First-principles data

KGaThCl6 [P-31c, No. 163] by r2SCAN+rVV10 => ΔE_hull 123 meV per atom, energy of cohesion 4.09 eV/atom, theoretical density 3.17 g cm⁻³, formation energy with SOC -2.075 eV/atom
CsTlPdBr4 [Pmmm, No. 47] by HSE06 hybrid DFT => computed minimum direct energy gap 2.35 eV, computed band gap with SOC 2.28 eV, computed direct gap E_g,dir with spin-orbit coupling included 2.32 eV
TbCoGe [Pnma, No. 62] by r2SCAN meta-GGA => NN Co–Ge separation 2.49 Å, NN Tb–Co separation 2.86 Å
CoMn3O8 [R-3m] by r2SCAN+U+rVV10 => saturation magnetization 0.94 T
Ca2CoIr3Ge4 [P-4m2] by r2SCAN meta-GGA => bulk modulus B 131 GPa
RhPd2In3 [P4/mmm, No. 123] by r2SCAN meta-GGA => Bader volume averaged over Rh sites 18.3 Å³, Bader volume averaged over Pd sites 18.4 Å³, Bader volume averaged over In sites 15.9 Å³
Ba2Zn3Ge5 [Ibam] by r2SCAN meta-GGA => reflectance at a wavelength of 450 nm 54 %, reflectance at a wavelength of 550 nm 52 %, reflectance at a wavelength of 633 nm 54 %, reflectance at a wavelength of 650 nm 55 %
Sc3Au2In3 [P-62m, No. 189] by r2SCAN meta-GGA => unscreened free-carrier plasma energy ħω_p 4.02 eV, minimum unscreened ħω_p over polarizations 2.98 eV, lowest plasmon excitation energy 12.62 eV, plasmonic figure of merit −ε′/ε″ at 633 nm 0.14, solar absorptance α_s (opaque) 39 %, T_vis of a 10 nm film 26 %